| Crystal | Case | Functional | net magnetic moment μ [Bohr magnetons per atom] |
|---|---|---|---|
| Fe1 O2 Pt1 | (11-20) slab, slab thickness of about 8 Å, surface indexed in the ordered cell | HSE03 | 0.54 |